Calculated properties

compound	system	functional	bond length d(Si-F) [Å]	shortest Si–O bond length [Å]	length of the longest silicon–oxygen bond [Å]	substrate–adsorbate bond distance d(Si–N) [Å]
α-cristobalite SiO$_2$(101) slab with a surface F density of 4.9 atoms/nm²	surface Si atom (bonded to F and 3 O, and to N of the adsorbate; 1.3 Å below the adsorbate-free surface's top heavy atom) beside intact adsorbed N2H4, adsorbate coverage of 0.61 per nm²	r2SCAN+rVV10	1.61	1.64	1.68	2.12